Calculated properties

SiSb4Te7 [P-3m1, #164] | rev-vdW-DF2 (remark: doubtful: the gap is so narrow that the bands may be crossed or inverted) | calculated smallest valence-to-conduction band gap at the same k-point: 0.074 eV
YReNi4 [F-43m, #216] | r2SCAN+rVV10 | density of electronic states g(E) within roughly 0.2 eV on either side of the Fermi level: 0.775 states/eV per atom | near-EF spin polarization: -67.80 % | largest local magnetic moment (spin contribution): 1.957 Bohr magnetons
TaV2 [Fd-3m], on the lattice of TaMo2 | r2SCAN | average nearest-neighbor distance ⟨dNN⟩: 2.769 Å | average V-site bond length (6 nearest neighbors): 2.619 Å
EuCu4P3 [P4/mmm] | SevenNet-0 (machine-learned potential) | second-order elastic constant C44: 37.32 GPa | ν (Hill average): 0.343 | polycrystalline longitudinal elastic wave velocity vl: 4.239 km/s | transverse wave speed cT in a polycrystalline solid: 2.071 km/s | ΘD (elastic): 280.0 K
SrYF5 [P4/mmm, #123], with the lattice vectors of SrLaF5 | r2SCAN | average electron effective mass: 0.64 m0
AgMn2SbTe4 [I-42m, #121], with the lattice vectors of AgCu2SbTe4 | PBEsol | density of electronic states g(E) within roughly 0.2 eV on either side of the Fermi level: 0.683 states/eV per atom | near-EF spin polarization: -45.93 % | largest local magnetic moment (spin contribution): 3.758 Bohr magnetons
CaZrPb2O6 [P4mm], on the lattice of CaTiPb2O6 | PBEsol | calculated smallest valence-to-conduction band gap at the same k-point: 2.038 eV
TaIr3Ga2 [P4/mmm, #123], under 5 GPa | HSE06 | second-order elastic constant C44: 143.1 GPa | ν (Hill average): 0.305 | polycrystalline longitudinal elastic wave velocity vl: 5.197 km/s | transverse wave speed cT in a polycrystalline solid: 2.751 km/s | ΘD (elastic): 378.8 K
NiAs-type chromium(II) sulfide [P6_3/mmc, #194], with the lattice vectors of TiS | LAK | magnetic moment per atom: 1.9 μB per atom
NaScO2 [R-3m, #166] | PBEsol (remark: doubtful) | directional harmonic mean hole mass ⟨1/mh*⟩⁻¹: 0.887 m0
BaZnInGa2 [Imm2] | rMS-RPBEl | formation energy from the elements: -0.4 eV/atom
Pt3CuNi4 [Pmm2, #25] | HSE06 (remark: doubtful) | formation energy from the elements: -0.2 eV/atom